According to r²SCAN, Ta2NbAu2 (I4/mmm) has a R at λ = 450 nm of 55 %, a R at λ = 550 nm of 51 %, a R at λ = 633 nm of 51 % and a R at λ = 650 nm of 51 %.